{"formula": "Bi5V2O12", "sg": "C2, No. 5", "xc": "r2SCAN+U", "average Bader volume of Bi [Å³]": 17.8, "average Bader volume of V [Å³]": 6.8, "average Bader volume of O [Å³]": 13.9}
{"formula": "Ta3Fe7NiPt", "sg": "P3m1, No. 156", "xc": "DFT-r2SCAN", "average Bader volume of Ta [Å³]": 14.5, "average Bader volume of Fe [Å³]": 11.7, "average Bader volume of Ni [Å³]": 12.6, "average Bader volume of Pt [Å³]": 19.4}
{"formula": "Li7N2Br", "sg": "Cmmm", "xc": "DFT-r2SCAN", "average Bader volume of Li [Å³]": 3.7, "average Bader volume of N [Å³]": 31.8, "average Bader volume of Br [Å³]": 41.2}
{"formula": "C14H12N2O", "sg": "P-1, No. 2", "xc": "r2SCAN+rVV10", "average Bader volume of C [Å³]": 9.5, "average Bader volume of H [Å³]": 6.5, "average Bader volume of O [Å³]": 14.7, "average Bader volume of N [Å³]": 16.0}
{"formula": "Sr3Fe2O6", "sg": "R-3c, No. 167", "xc": "r2SCAN+U", "average Bader volume of Sr [Å³]": 16.0, "average Bader volume of Fe [Å³]": 8.2, "average Bader volume of O [Å³]": 13.8}
{"formula": "Cs2RbKI4", "sg": "P2/m, No. 10", "xc": "r2SCAN+rVV10", "average Bader volume of Cs [Å³]": 41.9, "average Bader volume of Rb [Å³]": 30.6, "average Bader volume of K [Å³]": 24.1, "average Bader volume of I [Å³]": 64.1}
{"formula": "Cu4Zn", "sg": "I4/m, No. 87", "xc": "DFT-r2SCAN", "average Bader volume of Cu [Å³]": 11.9, "average Bader volume of Zn [Å³]": 11.6}
{"formula": "Ca3Ag2Ge", "sg": "P-3m1, No. 164", "xc": "DFT-r2SCAN", "average Bader volume of Ca [Å³]": 14.6, "average Bader volume of Ag [Å³]": 32.4, "average Bader volume of Ge [Å³]": 37.1}
{"formula": "TiNbIrPt", "sg": "Pmmm, No. 47", "xc": "DFT-r2SCAN", "average Bader volume of Ti [Å³]": 9.4, "average Bader volume of Nb [Å³]": 13.2, "average Bader volume of Ir [Å³]": 19.7, "average Bader volume of Pt [Å³]": 19.8}
{"formula": "Sc6Ni16Si7", "sg": "Fm-3m", "xc": "DFT-r2SCAN", "average Bader volume of Sc [Å³]": 10.8, "average Bader volume of Ni [Å³]": 13.2, "average Bader volume of Si [Å³]": 12.8}
{"formula": "Ni4AlGe", "sg": "Pmc21", "xc": "DFT-r2SCAN", "average Bader volume of Ni [Å³]": 12.5, "average Bader volume of Al [Å³]": 5.3, "average Bader volume of Ge [Å³]": 12.6}
{"formula": "Sr2CuSi", "sg": "Amm2, No. 38", "xc": "DFT-r2SCAN", "average Bader volume of Sr [Å³]": 23.1, "average Bader volume of Cu [Å³]": 30.1, "average Bader volume of Si [Å³]": 36.5}